r2SCAN+rVV10 with HSE06 band edges predicts that I41md NbAs(101) on P3121 BaZnO2(10-10) (remark: this method failed a lab check: a barrier's change between two metals on one substrate) has a Schottky barrier to the conduction band of 0.65 eV and a Schottky barrier to the valence band of 3.33 eV.
r2SCAN with hybrid band edges predicts that an a-LuO₁.₀₉N₀.₂₇/4H-SiC gate stack (remark: a learned potential made the glass; this method failed a lab check: barrier for electrons) has a ΔEc (LuO1.09N0.27 relative to 4H-SiC) of -0.336 eV.
r2SCAN with HSE06 band edges gives Ni3Si on Si(110), with segregated In (remark: this method failed its lab check) a Schottky barrier to the conduction band of 0.52 eV and a Schottky barrier to the valence band of 0.60 eV.
r2SCAN+rVV10 with HSE06 band edges predicts that a Pt(001)/BeO(112̄0) (wurtzite type) stack has a Schottky barrier to the conduction band of 5.84 eV.
r2SCAN+rVV10 with HSE06 band edges predicts that a cubic RhSi(100) contact on cubic In₂O₃(100) (remark: this method failed a lab check: a barrier's change between two metals on one substrate) has a Schottky barrier to the conduction band of -0.27 eV and a Schottky barrier to the valence band of 2.87 eV.
r2SCAN with HSE06 band edges gives the MoP–H-terminated diamond(110) interface (remark: this method failed its lab check) a Schottky barrier to the conduction band of 4.92 eV and a Schottky barrier to the valence band of 0.38 eV.
r2SCAN with HSE06 band edges predicts that the Pt₅Ga₃–AlP(001) interface (remark: this method failed its lab check) has a Schottky barrier to the conduction band of 0.69 eV and a Schottky barrier to the valence band of 1.57 eV.
r2SCAN+rVV10 with HSE06 band edges predicts that an orthorhombic NiSi(011) contact on orthorhombic AlGaN₂(010) [wurtzite (10-10)] (remark: this method failed a lab check: a barrier's change between two metals on one substrate) has a Schottky barrier to the conduction band of 1.73 eV and a Schottky barrier to the valence band of 2.66 eV.
r2SCAN+rVV10 with HSE06 band edges predicts that P6/mmm ScB2(10-11) on Ia-3 Y2O3(110) (remark: this method failed a lab check: a barrier's change between two metals on one substrate) has a Schottky barrier to the conduction band of 1.51 eV and a Schottky barrier to the valence band of 4.17 eV.
r2SCAN with hybrid band edges predicts that amorphous Al0.6Zr0.4O1.7 on Ge (remark: a learned potential made the glass; this method failed its lab check) has a ΔEc (Al₀.₆Zr₀.₄O₁.₇ relative to Ge) of 2.967 eV and a ΔEv (hole barrier) of 3.052 eV.
r2SCAN with HSE06 band edges predicts that the Y₃Si₅–AlGaSb₂(110) interface (remark: this method failed a lab check: a barrier's change between two contacts on one III–V crystal; this method failed a lab check: a barrier's change between two nitrides or other such compounds on Si or Ge) has a Schottky barrier to the conduction band of 0.58 eV and a Schottky barrier to the valence band of 0.27 eV.
r2SCAN+rVV10 with HSE06 band edges gives Pm-3m FeRh(100) on F-43m GaN(100) (remark: this method failed a lab check: a barrier's change between two metals on one substrate) a Schottky barrier to the conduction band of 1.12 eV and a Schottky barrier to the valence band of 1.89 eV.